DFT results

crystal, system, theory, remark, result
non-crystalline SiO2 with 4.1 surface OH groups per square nanometer, "reaction O-H* + Cu(hfac)2 → O-Cu(hfac)* + Hhfac (Cu(hfac)2 = bis(hexafluoroacetylacetonato)copper) at a full inhibitor layer of (dimethylamino)trimethylsilane (bound by SiMe3(NMe2) + H* → SiC3H9* + C2H7N; 2.8 per nm²), 1.45 nm² supercell, gas pressure 10 Pa", transition-state theory on optB88-vdW//r2SCAN+rVV10, not checked against measurements; crowded by its periodic images; one patch of a glass that a learned potential made; the slab has a lower form; with estimated vibrations, "log10 of net reaction events per site per second at 150 °C, disregarding competing reactions -14.6; log10 of net reaction events per site per second at 250 °C, disregarding competing reactions -12.4; log10 of net reaction events per site per second at 350 °C, disregarding competing reactions -10.9"
amorphous HfO2 with 6.7 OH per nm², "reaction Hf(NMe2)4 → HfC8H24N4(H)* (in which the surface's O-H bond parts, with what it took from the surface in brackets; Hf(NMe2)4 = tetrakis(dimethylamido)hafnium) at a full inhibitor layer of 1,2-ethanedithiol (bound by ethanedithiol + OH* → C2H5S2* + H2O; 3.3 per nm²), 1.19 nm² cell, gas at 10 Pa", transition-state theory on ωB97M-V//r2SCAN+rVV10, "not checked against measurements; one patch of a glass that a learned potential made; other bonds change too; the product can fall back, so it assumes a further step that takes 1 s; with estimated vibrations", "log10 of net reaction events per site per second at 150 °C, disregarding competing reactions -7.3; log10 of net reaction events per site per second at 250 °C, disregarding competing reactions -9.9; log10 of net reaction events per site per second at 350 °C, disregarding competing reactions -11.6"
amorphous Al2O3 with 7.2 × 10¹⁴ F atoms/cm², "reaction HfCl4 → HfCl3* + Cl* at a full inhibitor layer of (dimethylamino)trimethylsilane (bound by SiMe3(NMe2) → SiMe3(NMe2)*; 0.9 per nm²), simulation cell cross-section 1.11 nm²", r2SCAN+rVV10, not checked against measurements; one patch of a glass that a learned potential made; the slab has a lower form, "reaction energy to the adsorbed products, relative to the separated reactants -1.41 eV"
bare W(110), "reaction Y(MeCp)3 → C18H20Y* + H* (by C-H scission; Y(MeCp)3 = tris(methylcyclopentadienyl)yttrium) at a full inhibitor layer of aniline (bound by aniline → C6H6N* + ½ H2; 2.7 per nm²), less one molecule per cell,, 1.48 nm² cell", optB88-vdW//r2SCAN+rVV10, not checked against measurements, "reaction energy to the adsorbed products, relative to the separated reactants -1.76 eV"